First-principles data

Experimentally, Be4B (P4/nmm) has a bulk modulus of 123 GPa (298 K, adiabatic). Be4B [P4/nmm] was studied in optB88-vdW, where its bulk modulus equals 139 GPa.